{"formula": "gaseous TeI", "case": "name: tellurium monoiodide", "xc": "ωB97X-D3(BJ)", "d(Te–I) [Å]": 2.611}
{"formula": "gaseous TeI2⁻", "case": "doublet, anion of: tellurium diiodide", "xc": "ωB97X-D3(BJ)", "distance from the tellurium centre to a ligand iodine atom [Å]": 2.855, "I–Te–I valence angle [deg]": 151}